{"compound": "tetragonal La₂TaRh₃Ge₄", "space_group": "P4̄m2", "method": "DFT (r2SCAN)", "real relative permittivity (n² − k²) at 633 nm": -0.46, "ε2 at 633 nm": 16}
{"compound": "tetragonal LaYAs₂", "space_group": "P4/mmm", "method": "r2SCAN+rVV10", "real relative permittivity (n² − k²) at 633 nm": 8.5, "ε2 at 633 nm": 9.0}